β-Cu2Se: theory against experiment

Formation energy. Calculations give 0.15 eV/atom with AM05, 0.012 eV/atom with GGA-PBE and -0.204 eV/atom with HSE06. In the lab it is -55 kJ/mol, or -0.19 eV/atom (formation enthalpy, α cubic).

Band gap. Calculations give 0.00 eV with optB86b-vdW, 0.00 eV with HSE06, 0.00 eV with PBE+D4 and 0.00 eV with PBEsol+D3(BJ). In the lab it is 1.2 eV (fluorite, 300 K, direct, uncertain).

Lattice constant a. Calculations give 5.84 Å with GGA-PBE. Experiment gives 5.761 Å (fluorite type), 5.759 Å (berzelianite, C1), 5.75 Å (α, cubic) and 5.852 Å (cubic).